hydroxylated monoclinic HfO$_{2}$ ($\bar{1}$11) with terminal and bridging OH densities of 2.3 and 2.3 nm⁻² respectively, reaction O-H* + BBr3 → O-BBr2* + HBr (first ligand exchange), 1.31 nm² supercell; r2SCAN+rVV10 (remark: the saddle covers only a later part of the step); zero-point correction to the activation barrier (from the start of the path): -0.02 eV; zero-point correction to E$_{TS}$ − E(separated reactants): 0.02 eV
silanol-terminated SiO$_{2}$(101) in the α-cristobalite structure, α$_{OH}$ = 4.9 OH/nm² (single silanols only), reaction O-Fe(C5H5)* + NH3 → O-Fe(NH2)* + CpH (co-reactant's ligand exchange; following O-H* + FeCp2 → O-Fe(C5H5)* + CpH; the grafted Fe is bonded to one O and one OH of the surface), 1.63 nm² surface cell; r2SCAN+rVV10; ZPE contribution to the surface reaction barrier E$_{a}$, referenced to the adsorbed reactant: -0.16 eV; zero-point vibrational contribution to the energy of the activated complex, relative to the separated reactants: -0.05 eV; ZPE contribution to the adsorption energy of the precursor state before reaction: 0.11 eV; zero-point vibrational contribution to the energy of reaction, from isolated reactants to isolated products: 0.01 eV
bare InP (110) surface, reaction In(CH3)3(g) → In(CH3)2* + CH3* (dissociative adsorption; In(CH3)2 goes to the P atom and CH3 to the In atom) at two bonded surface atoms (bare In and bare P), 1.47 nm² supercell; r2SCAN+rVV10 (remark: other bonds change too); zero-point correction to the activation barrier (from the start of the path): -0.05 eV; zero-point correction to E$_{TS}$ − E(separated reactants): 0.01 eV; zero-point-energy change from the separated reactants to the product: 0.05 eV
amorphous-phase AlOF, ligand transfer F* + Zn(CH3)2 → CH3* + ZnF(CH3), which hands CH3 to a top Al atom (originally bonded to 4 F and 2 O), 1.39 nm² surface cell; r2SCAN+rVV10 (remark: one site of one small amorphous model; the starting site has a lower form); zero-point energy contribution to the activation energy from the adsorbed state: -0.01 eV; zero-point contribution to the energy of the transition state above the separated reactants: 0.07 eV; zero-point energy contribution to the adsorption energy prior to reaction: 0.07 eV; difference in zero-point vibrational energy between the separated products and the separated reactants: 0.04 eV
otherwise clean Ge(001)-2×1, strained by +1.5% in its plane, reaction SiH3* → SiH2* + H* (decomposition of an adsorbed fragment; the group's H moves to a surface Ge atom that is three or more bonds from its site, and its Si atom bonds to a surface Ge atom that is two bonds from its site) at the two atoms of one dimer (Ge-SiH3 and Ge-H), 2.64 nm² cell; r2SCAN+rVV10 (remark: other bonds change too; the saddle covers only part of the step); ZPE contribution to the activation energy: -0.08 eV
a-Si$_{3}$N$_{4}$ with coverages of 4.3 nm⁻² for F and 4.3 nm⁻² for NH, etch step (*N)2SiF2 + H(g) → (*N)SiF2• + *NH (H• breaking the Si-N back bond, from the N side; once the site has reacted with 1 HF), initial bond lengths of one Si at the site: Si–F 1.58, 1.58 Å and Si–N 1.72, 1.74 Å, 1.74 Å bond cleaved, 1.16 nm² cell; r2SCAN+rVV10 (remark: one patch of a glass that a learned potential made; one site of one small amorphous model; the surface is metastable, as it has a lower form); zero-point contribution to the activation barrier measured from the adsorbed reactant: 0.05 eV; zero-point energy difference, transition state minus isolated reactants: 0.08 eV; zero-point contribution to the adsorption energy of the reactant: 0.03 eV
amorphous-phase GaF$_{3}$, ligand transfer F* + SiHCl(CH3)2 → Cl* + SiHF(CH3)2, which hands Cl to a top Ga atom (originally bonded to 5 F), 1.39 nm² surface cell; r2SCAN+rVV10 (remark: one site of one small amorphous model); zero-point energy contribution to the activation energy from the adsorbed state: -0.01 eV; zero-point contribution to the energy of the transition state above the separated reactants: 0.02 eV; zero-point energy contribution to the adsorption energy prior to reaction: 0.03 eV; difference in zero-point vibrational energy between the separated products and the separated reactants: 0.00 eV
hydroxylated rutile SnO$_{2}$(110) with 4.7 terminal OH and 4.7 bridging OH per nm², reaction O-H* + SnCl2 → O-SnCl* + HCl (first ligand exchange), 1.29 nm² surface cell; r2SCAN+rVV10 (remark: other bonds change too; sensitive to the slab's thickness); ZPE contribution to the surface reaction barrier E$_{a}$, referenced to the adsorbed reactant: -0.11 eV; ZPE contribution to the adsorption energy of the precursor state before reaction: 0.02 eV
otherwise hydrogen-covered silicon (001)-(2×1) surface, reaction Si(SiH3)4(g) → Si(SiH3)3* + SiH3* (dissociative adsorption) at neighbouring atoms of two dimers in one row (bare Si and bare Si), 2.36 nm² surface cell; r2SCAN+rVV10; ZPE contribution to the surface reaction barrier E$_{a}$, referenced to the adsorbed reactant: -0.03 eV; zero-point vibrational contribution to the energy of the activated complex, relative to the separated reactants: -0.04 eV; ZPE contribution to the adsorption energy of the precursor state before reaction: 0.00 eV; zero-point correction to ΔE$_{rxn}$, from the separated reactants to the product: 0.03 eV
bare MgO(100), ligand transfer O* + BF3 → O-BF2* + F*, which hands F to a top Mg atom (originally bonded to 5 O), 1.41 nm² cell; r2SCAN+rVV10 (remark: the saddle may be that of another motion); zero-point energy contribution to the activation energy from the adsorbed state: -0.03 eV; zero-point contribution to the energy of the transition state above the separated reactants: 0.02 eV
HfF$_{4}$(100) + 1 HfF$_{4}$ unit, ligand transfer F* + Hacac → acac* + HF, which hands acac to the added Hf atom (originally bonded to 6 F), 1.52 nm² surface cell; r2SCAN+rVV10; zero-point energy contribution to the activation energy from the adsorbed state: -0.02 eV; zero-point contribution to the energy of the transition state above the separated reactants: 0.02 eV; zero-point energy contribution to the adsorption energy prior to reaction: 0.04 eV; difference in zero-point vibrational energy between the separated products and the separated reactants: -0.09 eV
(0001) surface of fluorinated α-Al$_{2}$O$_{3}$, 15.3 F atoms/nm², ligand transfer F* + SiBr4 → Br* + SiFBr3, which hands Br to a top Al atom (originally bonded to 3 O and 3 F), 1.37 nm² surface cell; r2SCAN+rVV10; zero-point energy contribution to the activation energy from the adsorbed state: -0.02 eV; zero-point contribution to the energy of the transition state above the separated reactants: -0.01 eV; zero-point energy contribution to the adsorption energy prior to reaction: 0.01 eV
bare cubic TaN(100), distorted, reaction BH3 → BH2* + H* (dissociative adsorption), 1.54 nm² cell; r2SCAN+rVV10 (remark: its electronic state is in doubt; the ideal slab's distortion is peculiar to this cell); ZPE contribution to the surface reaction barrier E$_{a}$, referenced to the adsorbed reactant: -0.10 eV; zero-point vibrational contribution to the energy of the activated complex, relative to the separated reactants: 0.06 eV; ZPE contribution to the adsorption energy of the precursor state before reaction: 0.17 eV
CdF$_{2}$(111), ligand transfer F* + BCl3 → Cl* + BFCl2, which hands Cl to a top Cd atom (originally bonded to 7 F), 1.50 nm² surface cell; r2SCAN+rVV10 (remark: the saddle may be that of another motion); zero-point energy contribution to the activation energy from the adsorbed state: -0.01 eV; zero-point contribution to the energy of the transition state above the separated reactants: 0.04 eV
otherwise clean Ge(111)-2×2 with adatoms, reaction I* + H* → HI(g) (recombinative desorption) at an adatom and the nearest rest atom (Ge-I and Sn-H), 1.66 nm² surface cell; r2SCAN+rVV10 (remark: the saddle may be that of another motion); ZPE contribution to the activation energy: -0.05 eV
otherwise adsorbate-free AlAs(110), reaction CH3* + H* → CH4(g) (recombinative desorption) at two bonded surface atoms (Al-CH3 and As-H), 1.36 nm² supercell; r2SCAN+rVV10; ΔZPE of the activation barrier: -0.06 eV; ZPE correction to the reaction energy, to the separated products: 0.05 eV
clean (001) surface of germanium with 2×1 periodicity, reaction PH3(g) → PH2* + H* (dissociative adsorption; PH2 goes to the B atom and H to the Ge atom) at the two atoms of one dimer (bare Ge and bare B), 2.56 nm² surface cell; r2SCAN+rVV10; ZPE contribution to the surface reaction barrier E$_{a}$, referenced to the adsorbed reactant: -0.15 eV; zero-point vibrational contribution to the energy of the activated complex, relative to the separated reactants: -0.02 eV; ZPE contribution to the adsorption energy of the precursor state before reaction: 0.13 eV; zero-point correction to ΔE$_{rxn}$, from the separated reactants to the product: 0.05 eV
Si$_{0.5}$Ge$_{0.5}$(100)-(2×1):H (one H per dimer atom), etch step (*Ge)(*GeH)(*Si)Si(OH) + H2O(g) + H2O(g) → (*Ge)(*Si)Si(OH)2 + *GeH2 + H2O(g) (H2O breaking the Si-Ge dimer bond, with a second H2O as the proton's relay), silicon atom with starting bonds of 1.66 Å to oxygen, 2.36 Å to silicon and 2.40 and 2.46 Å to germanium, losing the 2.46 Å bond, 1.22 nm² simulation cell; r2SCAN+rVV10 (remark: one random arrangement of the alloy; the saddle may be that of another motion); zero-point contribution to the activation barrier measured from the adsorbed reactant: -0.05 eV; zero-point energy difference, transition state minus isolated reactants: 0.14 eV
uncovered GaAs (110) crystal face, etch step (*As)2(*AsCl)GaCl → the surface without it + GaCl(g) (GaCl leaving; once the site has reacted with 1 Cl2), 1.35 nm² surface cell; r2SCAN+rVV10 (remark: a structure isn't fully relaxed; it's only for a move to another site; the saddle may be that of another motion); zero-point vibrational energy correction to the barrier: -0.05 eV
otherwise H-covered InN(0001), reaction N2H4(g) + CH3* → N2H3* + CH4(g) (exchange with a surface group; the molecule's H atom bonds to the surface group's C atom, and the rest of the molecule stays on the surface) at a surface In atom, H on three top atoms in four, a neighbouring In bears H, 1.30 nm² cell; r2SCAN+rVV10; ZPE contribution to the surface reaction barrier E$_{a}$, referenced to the adsorbed reactant: -0.17 eV; zero-point vibrational contribution to the energy of the activated complex, relative to the separated reactants: -0.08 eV; ZPE contribution to the adsorption energy of the precursor state before reaction: 0.09 eV
otherwise H-covered 3C-SiC(001)-2×1, reaction H(g) + CH3* → CH4(g) (abstraction by a radical) at a surface Si atom, H adsorbed on a neighbouring Si atom, 1.52 nm² slab cell; r2SCAN+rVV10 (remark: the surface has already gained unpaired spins); ZPE contribution to the surface reaction barrier E$_{a}$, referenced to the adsorbed reactant: -0.08 eV; ZPE contribution to the adsorption energy of the precursor state before reaction: 0.15 eV
ScF$_{3}$(100) surface at its five-coordinated site, ligand transfer F* + AlCl(CH3)2 → Cl* + AlF(CH3)2, which hands Cl to a top Sc atom (originally bonded to 5 F; already with 2 Cl in place of as many F), 1.62 nm² surface cell; r2SCAN+rVV10 (remark: other bonds change too); zero-point energy contribution to the activation energy from the adsorbed state: -0.04 eV; zero-point contribution to the energy of the transition state above the separated reactants: 0.04 eV; difference in zero-point vibrational energy between the separated products and the separated reactants: 0.00 eV
Re(0001) with 1.0 Cl per nm² on its terrace, etch step *ReO3 + *Cl → ReO3Cl(g) (the Re is an adatom, and takes Cl from the terrace), 1.05 nm² cell; r2SCAN+rVV10 (remark: the saddle covers only part of the step); zero-point-energy contribution to the activation barrier: 0.00 eV
uncovered monoclinic WO$_{3}$ (001), etch step CHF3(g) → CHF2 (on 1 O) + F (on 1 W) (CHF3 breaking its C-F bond), 1.08 nm² surface cell; r2SCAN+rVV10; zero-point energy contribution to the activation energy from the adsorbed state: -0.03 eV; zero-point contribution to the energy of the transition state above the separated reactants: 0.00 eV; zero-point energy contribution to the adsorption energy prior to reaction: 0.03 eV; change in zero-point energy from the separated reactants to the product: 0.04 eV